r2SCAN+rVV10//rev-vdW-DF2 run on cyclo[CH(SiCl3)CHCHCHCH](ads) on CoSi2(111), Si-terminated (remark: the same calculation in rev-vdW-DF2 missed its lab check) finished: energy of adsorption (negative = exothermic) = -0.87 eV, formation energy ΔEf with respect to gaseous HCl, SiH4, CH4 and H2 = 3.21 eV